Calculated properties

- Ba₂HfSe₄ in P2₁/m, No. 11, under +3.38% shear between [100] and [010]: r²SCAN (remark: doubtful) directional harmonic mean hole mass ⟨1/m_h*⟩⁻¹ 1.421 mₑ
- SnGeSi4 in Cm: r²SCAN directional harmonic mean hole mass ⟨1/m_h*⟩⁻¹ 0.172 mₑ
- BaSiO3 in R-3m: TM directional harmonic mean hole mass ⟨1/m_h*⟩⁻¹ 1.865 mₑ
- Li₂CrBr₄ in C2/m, No. 12, +1.6% biaxial strain in (010), no Poisson relaxation: r²SCAN (remark: doubtful) directional harmonic mean hole mass ⟨1/m_h*⟩⁻¹ 3.639 mₑ
- CdBi₂S₄ in R3̄m, No. 166: rev-vdW-DF2 directional harmonic mean hole mass ⟨1/m_h*⟩⁻¹ 0.884 mₑ
- C₃H₇NO₂ in P1̄, No. 2, under an applied pressure of 2 GPa: r2SCAN+D3(BJ) (remark: doubtful: two programs disagree under rVV10) directional harmonic mean hole mass ⟨1/m_h*⟩⁻¹ 3.638 mₑ
- PdHgF₆ in R3̄, No. 148: TASK (remark: doubtful) directional harmonic mean hole mass ⟨1/m_h*⟩⁻¹ 3.097 mₑ
- MgHgTe₂ in Pmn2₁, No. 31, under uniaxial strain of -1.5% in the [010] direction: GGA-PBEsol (remark: doubtful) directional harmonic mean hole mass ⟨1/m_h*⟩⁻¹ 0.389 mₑ
- B₃P₂As in Pmm2, No. 25: TASK directional harmonic mean hole mass ⟨1/m_h*⟩⁻¹ 0.225 mₑ
- Pb₃Sn₂Se₂Te₃ in C2/m, No. 12: TASK directional harmonic mean hole mass ⟨1/m_h*⟩⁻¹ 0.095 mₑ
- copper metasilicate in Pmma, No. 51, -2.4% biaxial strain in (001), no Poisson relaxation: r2SCAN+D3(BJ) (remark: not the ground state; doubtful) directional harmonic mean hole mass ⟨1/m_h*⟩⁻¹ 2.003 mₑ
- InScZnO₄ in R3m, No. 160, (0001) biaxial strain, ε = -2%: GGA-PBEsol directional harmonic mean hole mass ⟨1/m_h*⟩⁻¹ 1.572 mₑ, strain energy E_s 11.64 meV atom⁻¹, average in-plane stress (tensile positive) -7.272 GPa
- γ-gallium selenide in R3m, No. 160, under uniaxial strain of +1.5% in the [112̄0] direction: optB88-vdW directional harmonic mean hole mass ⟨1/m_h*⟩⁻¹ 0.264 mₑ [experiment: GaSe (phase not stated): hole mass 0.5 m_e (density-of-states, approximate value, p-type, Hall constant)]
- Rb₂TiBr₄I₂ in C2/m, No. 12: r²SCAN (remark: doubtful) directional harmonic mean hole mass ⟨1/m_h*⟩⁻¹ 1.397 mₑ
- germanium disulfide in P4₂/nmc, No. 137, under an applied pressure of 4 GPa: mTASK directional harmonic mean hole mass ⟨1/m_h*⟩⁻¹ 1.180 mₑ
- HfTa₃O₆ in R3̄, No. 148: r²SCAN directional harmonic mean hole mass ⟨1/m_h*⟩⁻¹ 3.039 mₑ
- Sr₃NiN₂O in P4/mmm, No. 123, (001) biaxial strain, ε = -0.75%: r²SCAN directional harmonic mean hole mass ⟨1/m_h*⟩⁻¹ 0.963 mₑ, maximum site-projected spin moment 1.061 Bohr magnetons, strain energy E_s 1.247 meV atom⁻¹, average in-plane stress (tensile positive) -1.333 GPa
- SrZrWO6 in P312: TASK (remark: doubtful) directional harmonic mean hole mass ⟨1/m_h*⟩⁻¹ 3.200 mₑ
- CH4 in I-43m, at 1 GPa: DFT-LDA (remark: doubtful) directional harmonic mean hole mass ⟨1/m_h*⟩⁻¹ 1.302 mₑ
- C₁₄H₈S₂ in P2₁/c, No. 14, under an applied pressure of 2 GPa: r2SCAN+D3(BJ) directional harmonic mean hole mass ⟨1/m_h*⟩⁻¹ 1.862 mₑ
- Sr₂ZrPbO₆ in R3, No. 146: HLE17 directional harmonic mean hole mass ⟨1/m_h*⟩⁻¹ 2.365 mₑ
- CsHgTlCl₆ in P312, No. 149: r²SCAN (remark: doubtful) directional harmonic mean hole mass ⟨1/m_h*⟩⁻¹ 4.689 mₑ
- SnWO₅ in C2, No. 5, under uniaxial strain of +3% in the [010] direction: GGA-PBEsol directional harmonic mean hole mass ⟨1/m_h*⟩⁻¹ 3.016 mₑ, strain energy E_s 4.143 meV atom⁻¹, uniaxial stress σ (positive in tension) 3.988 GPa
- C₆H₁₄F₂N₂O₁₀Sn₂ in P1̄, No. 2, under an applied pressure of 1 GPa: rev-vdW-DF2 directional harmonic mean hole mass ⟨1/m_h*⟩⁻¹ 2.409 mₑ